Calculated properties

At the ωB97M-V//r2SCAN+rVV10 level, the reaction [CHO2]* + Ru(EtCp)2 → EtCp* + [CHO2]Ru(EtCp) (Ru(EtCp)2 = bis(ethylcyclopentadienyl)ruthenium) at a full inhibitor layer of HCOOH (bound by HCOOH + OH* → CHO2* + H2O; 4.1 per nm²) on amorphous SiO2 with 4.1 OH per nm² (1.45 nm² cell) (remark: not checked against measurements; from a constrained structure, not a true saddle; one patch of a glass that a learned potential made; the slab has a lower form) shows a transition-state energy (relative to the separated reactants) of 2.74 eV and an activation barrier (from the adsorbed state) of 3.69 eV.

At the PBE0-D3(BJ) on r2SCAN+rVV10 geometries level, the reaction B-O + H2O → B-OH + H-O of one molecule with one B-O bond in B/P co-doped amorphous silica (3 B and 2 P per 14 Si, Si28B6P4O75 supercell) (local environment of one typical 1.38 Å bond: 3 O around the attacked B, 1 B and 1 P around the departing O, with a 142° bond angle at the latter) (remark: barely checked against measurements; the glass is a bond-switching model; probably about 0.2 eV too low, to judge by coupled cluster on molecules) shows a transition-state energy (relative to the free gas and the empty glass) of 0.97 eV and an activation barrier (from the molecule's lowest state beside the bond) of 1.40 eV.

According to HSE06-D3(BJ)//r2SCAN+rVV10, the reaction [C6H5N]H* + Hf(OtBu)4 → [C6H5N]Hf(OtBu)3* + tBuOH (Hf(OtBu)4 = tetrakis(tert-butoxo)hafnium) at a full inhibitor layer of aniline (bound by aniline + OH* → C6H6N* + H2O; 4.2 per nm²) on OH-terminated amorphous HfO2 (6.7 OH nm⁻²) (lateral cell area: 1.19 nm²) (remark: not checked against measurements; from a constrained structure, not a true saddle; one patch of a glass that a learned potential made; the products lie above the transition state) has a transition-state energy (relative to the separated reactants) of 2.06 eV.

According to optB88-vdW//r2SCAN+rVV10, the reaction [I]* + Hf(NMe2)4 → NMe2* + [I]Hf(NMe2)3 (Hf(NMe2)4 = tetrakis(dimethylamido)hafnium) at a full inhibitor layer of iodoethane (bound by EtI → C2H4* + I* + ½ H2; 2.7 per nm²), less one molecule per cell, on bare W(110) (1.48 nm² cell) (remark: not checked against measurements; from a constrained structure, not a true saddle; the reference layer relaxed to a lower form) has a transition-state energy (relative to the separated reactants) of -0.11 eV and an activation barrier (from the adsorbed state) of 1.01 eV.

According to r2SCAN+rVV10, the reaction [C2H5O]* + Ru(EtCp)2 → EtCp* + [C2H5O]Ru(EtCp) (Ru(EtCp)2 = bis(ethylcyclopentadienyl)ruthenium) at a full inhibitor layer of ethanol (bound by EtOH → C2H5O* + ½ H2; 5.7 per nm²) on clean Ru(0001) surface (lateral cell area: 1.57 nm²) (remark: not checked against measurements; from a constrained structure, not a true saddle; the top may be a constrained point on the way into the layer) has a transition-state energy (relative to the separated reactants) of 2.29 eV.

According to HSE06-D3(BJ)//r2SCAN+rVV10, the reaction N-H* + MoOF4 → N-MoOF3* + HF at a full inhibitor layer of acetylacetone (enol) (bound by Hacac + NH2* → C5H7O2* + NH3; 3.4 per nm²) on amorphous Si3N4, surface groups: 4.3 NH2/nm² + 4.3 NH/nm² (lateral cell area: 1.16 nm²) (remark: not checked against measurements; from a constrained structure, not a true saddle; its edge-sharing tetrahedra may be unusually reactive; one patch of a glass that a learned potential made; the slab has a lower form) has a transition-state energy (relative to the separated reactants) of 0.69 eV, an activation barrier (from the adsorbed state) of 1.92 eV and a shift of the transition-state energy by the inhibitor (inhibited less uninhibited surface, each at its best site) of 1.55 eV.

According to r2SCAN on r2SCAN+rVV10 geometries, the reaction Si-O + HBr → Si-Br + H-O of one molecule with one Si-O bond in Si27C18O45H54 model of porous organosilicate glass (SiCOH) with two methyls for every three silicon atoms (one representative site, d(Si–O) = 1.62 Å, ∠Si–O–Si = 141°, attacked Si bound to 4 O, leaving O to 2 Si) (remark: barely checked against measurements; the glass is a bond-switching model; probably about 0.2 eV too low, to judge by coupled cluster on molecules) has a transition-state energy (relative to the free gas and the empty glass) of 1.42 eV and an activation barrier (from the molecule's lowest state beside the bond) of 1.59 eV.

At the optB88-vdW//r2SCAN+rVV10 level, the reaction HfCp(NMe2)3 → Hf(C5H5)(NMe2)2* + NMe2* (HfCp(NMe2)3 = (cyclopentadienyl)tris(dimethylamido)hafnium) on clean C54-TiSi2(001) (lateral cell area: 1.57 nm²) (remark: r2SCAN+rVV10 missed its lab check on barriers; a higher saddle may lie on the way; other bonds change too; the slab has a lower form) shows a transition-state energy (relative to the separated reactants) of -2.19 eV and a largest barrier from a minimum on the path itself of 0.09 eV.

According to r2SCAN+rVV10, the reaction O-H* + Ru(tmm)(CO)3 → O-Ru(CO)3(tmm·H)* (Ru(tmm)(CO)3 = tricarbonyl(trimethylenemethane)ruthenium) at a full inhibitor layer of pyridine (bound by pyridine + H* → C5H6N*; 1.4 per nm²) on OH-terminated amorphous TiO2 (4.1 OH nm⁻²) (lateral cell area: 1.46 nm²) (remark: not checked against measurements; a higher saddle may lie on the way; an unconfirmed saddle; one patch of a glass that a learned potential made; the reference layer relaxed to a lower form) has a transition-state energy (relative to the separated reactants) of 0.28 eV, an activation barrier (from the adsorbed state) of 1.02 eV and a shift of the transition-state energy by the inhibitor (inhibited less uninhibited surface, each at its best site) of -0.01 eV.

At the optB88-vdW//r2SCAN+rVV10 level, the reaction Hf(NMe2)4 → Hf(NMe2)3* + NMe2* (Hf(NMe2)4 = tetrakis(dimethylamido)hafnium) at a full inhibitor layer of aniline (bound by aniline → C6H6N* + ½ H2; 4.3 per nm²), less one molecule per cell, on bare (110) face of NiAl (lateral cell area: 0.92 nm²) (remark: not checked against measurements; a structure isn't fully relaxed; a surface atom is drawn up, over an unknown barrier; from a constrained structure, not a true saddle) shows a transition-state energy (relative to the separated reactants) of 1.54 eV and a shift of the transition-state energy by the inhibitor (inhibited less uninhibited surface, each at its best site) of 3.13 eV.

At the HSE06-D3(BJ)//r2SCAN+rVV10 level, the reaction O-H* + MoO2Br2 → O-MoO2Br* + HBr at a full inhibitor layer of bis(dimethylamino)dimethylsilane (bound by SiMe2(NMe2)2 + H* → SiC4H12N* + C2H7N; 1.8 per nm²) on OH-terminated amorphous Al2O3 (7.2 OH nm⁻²) (lateral cell area: 1.11 nm²) (remark: not checked against measurements; an unconfirmed saddle; one patch of a glass that a learned potential made; the slab has a lower form) shows a transition-state energy (relative to the separated reactants) of -0.56 eV, an activation barrier (from the adsorbed state) of 0.97 eV and a shift of the transition-state energy by the inhibitor (inhibited less uninhibited surface, each at its best site) of 0.60 eV.

According to r2SCAN+rVV10, the reaction [C2H5O]* + Hf(NMe2)4 → NMe2* + [C2H5O]Hf(NMe2)3 (Hf(NMe2)4 = tetrakis(dimethylamido)hafnium) at a full inhibitor layer of ethanol (bound by EtOH → C2H5O* + ½ H2; 6.7 per nm²) on bare TiN(100) (1.78 nm² cell) (remark: not checked against measurements; from a constrained structure, not a true saddle) has a transition-state energy (relative to the separated reactants) of 3.26 eV and an activation barrier (from the adsorbed state) of 3.83 eV.